First-principles data

* ordered Ga0.5Al0.5As in P3m1, No. 156, (0001) in-plane biaxial strain of +2%: GFN1-xTB (tight binding) volume per atom 23.5 Å^3/atom
* BeZnSeTe in P3m1, -1.5% biaxial strain in the (0001) plane: PBE+D3(BJ) volume per atom 21.6 Å^3/atom
* RuPt in P4/mmm, No. 123, (001) in-plane biaxial strain of -1.6%: LDA volume per atom 13.6 Å^3/atom
* hcp rhenium: PET-OMat-S (machine-learned potential) (remark: without LO-TO splitting) maximum zone-center phonon frequency (no LO-TO splitting) 109 1/cm